DFT results

Compound; Space group; Case; Functional; Remark; Result; lab value
tetragonal LaCoGeN; P4/nmm; -; PBEsol; -; density of states within about 0.2 eV of the Fermi level 0.510 states/eV per atom; -
tetragonal iridium cobalt silicide (IrCoSi); P4/nmm; -; PBEsol; -; "density of states within about 0.2 eV of the Fermi level 1.170 states/eV per atom; shear modulus (Hill average) 88.01 GPa; Young's modulus (Hill average) 238.6 GPa; elastic constant C11 374.4 GPa; elastic constant C12 218.0 GPa; elastic constant C13 201.7 GPa"; -
tetragonal calcium tungsten nitride (Ca₃W₂N₆); I4/mmm; -; HSE06; -; computed band gap 0.00 eV; -
NbS2; P63/mmc; -3% uniaxial strain along [11-20]; rVV10; -; volume 19.4 Å³/atom; -
orthorhombic W₃SiC; Cmcm; -; PBEsol; -; "density of states within about 0.2 eV of the Fermi level 0.669 states/eV per atom; shear modulus (Hill average) 91.41 GPa; Young's modulus (Hill average) 247.7 GPa; Poisson's ratio (Hill average) 0.355; longitudinal speed of sound in a polycrystal 5.190 km/s; transverse speed of sound in a polycrystal 2.460 km/s"; -
trigonal ScGe₂SbTe₅; P3m1; under 1 GPa pressure; LDA; -; volume 27.6 Å³/atom; -
orthorhombic PbMg₄S₃Se₂; Imm2; -; HSE06; doubtful; hole mass (harmonic mean over directions) 2.089 m_e; -
orthorhombic Ag-Al compound Ag₂Al; Pmmn; (001) in-plane biaxial strain of -1.5%; r2SCAN; -; "lattice constant a 2.923 Å; lattice constant b 3.902 Å; lattice constant c 8.637 Å; density 8.184 g/cm³; mean distance to the nearest neighbour 2.771 Å; shortest distance from Al to its first shell of neighbours 2.745 Å"; unstrained Ag2Al (Mg type (hP2), P63/mmc): density = 8.12 g/cm³